RPBE//rev-vdW-DF2 gives the reaction Si₃H₈* → SiH₃SiH₂* + SiH₃* on Si-terminated C54-TiSi₂(111) precovered with 5.9 I per nm² (A = 1.36 nm²) (remark: the layer rearranges into a higher form than its reference, and a lower one may exist; the surface itself rearranges; the layer has a lower arrangement that the search missed) a reverse activation barrier from the separately adsorbed products of 1.39 eV.
optB88-vdW//rev-vdW-DF2 predicts that the reaction SiH2Cl2* → SiH2Cl* + Cl* on Co/Si-terminated CoSi(100) precovered with 3.4 CH2CHCH2 per nm² (1.17 nm² cell) (remark: the same calculation in rev-vdW-DF2 missed its lab check on clean surfaces' barriers; the layer rearranges into a higher form than its reference, and a lower one may exist; the saddle has no imaginary mode on a rigid slab) has a reverse activation barrier from the separately adsorbed products of 0.84 eV.
optB88-vdW//rev-vdW-DF2 gives the elementary step Ir(CO)* → CO* + Ir* on an Si-terminated IrSi(011) slab (lattice setting b < a < c) carrying 15.3 preadsorbed Si per nm² (A = 1.57 nm²) (remark: the same calculation in rev-vdW-DF2 missed its lab check on clean surfaces' barriers; the surface itself rearranges; an adsorbed state may be short-lived; the barrier may be far too high, as the path may not begin at the reactant's lowest pose; the layer is metastable; only an estimate, as no saddle converged) a reverse activation barrier from the separately adsorbed products of 0.35 eV.
r2SCAN+rVV10//rev-vdW-DF2 gives the elementary step N₂O(ad) → NO(ad) + N(ad) on acac-modified Mo(110) (ligand density 2.3 nm⁻²) (1.75 nm² cell, acac: acetylacetonate) (remark: the same calculation in rev-vdW-DF2 missed its lab check on clean surfaces' barriers; the layer has a lower arrangement that the search missed; the barrier may be too high, as the path starts above the reactants' lowest state; the layer rearranges into a higher form than its reference, and a lower one may exist) a reverse activation barrier from the separately adsorbed products of 2.96 eV and an energy of the transition state relative to the gas-phase reactant of -2.24 eV.